Within ωB97M-V/SMD//B3LYP-D4 with no outer waters, [ZnF$_{4}$]2− in water (tetrahedral, singlet) is found to have a Wiberg index for the zinc–fluorine bond of 0.16.